First-principles data

| Formula | Case | Functional | Remark | Potential energy (relative to the slab at rest and the projectile far away) [eV] |
|---|---|---|---|---|
| clean (-111) surface of monoclinic HfO<sub>2</sub> | one impact of a neutral 50 eV Ar atom, incident along the normal, aimed at a point 0.1 Å from the middle of the widest gap between the top atoms, on a line that passes 0.30 Å from O 2.0 Å below the top and 1.78 Å from Hf 1.5 Å below the top, slab at 0 K, at the moment of the greatest force on the projectile | r2SCAN+rVV10 on r2SCAN geometries | not checked against measurements; one trajectory, not a mean | 21.75 |
| Si(100)-(2×1) with Br-saturated dimers (1 Br on each dimer Si) | one impact of a neutral 25 eV Ar atom, incident along the normal, aimed at a point 0.1 Å from the highest Si atom, on a line that passes 0.77 Å from Br 2.1 Å above the top and 0.10 Å from Si at the top, slab at 0 K, at the moment of the greatest force on the projectile | DFT-r2SCAN | not checked against measurements; one trajectory, not a mean | 14.56 |
| bare W(100) slab | one impact of a neutral 25 eV He atom, incident along the normal, on a line that passes 1.36 Å from W at the top and 1.23 Å from W 1.5 Å below the top, slab at 0 K, at the moment of the greatest force on the projectile | PBEsol on r2SCAN geometries | not checked against measurements; one trajectory, not a mean | 15.43 |
| bare Pt(111) | one impact of a neutral 6.8 eV Xe atom, incident at 30° from the normal, on a line that passes 1.11 Å from Pt at the top and 1.77 Å from Pt at the top, slab at 0 K, at the moment of the greatest force on the projectile | PBEsol on r2SCAN geometries | not checked against measurements; one trajectory, not a mean | 3.21 |
| graphite(0001) | one impact of a neutral 30 eV Ar atom, incident along the normal, aimed at a point 0.1 Å from the highest C atom, on a line that passes 0.10 Å from C at the top and 1.36 Å from C at the top, slab at 0 K, at the moment of the greatest force on the projectile | DFT-r2SCAN | not checked against measurements; one trajectory, not a mean | 15.48 |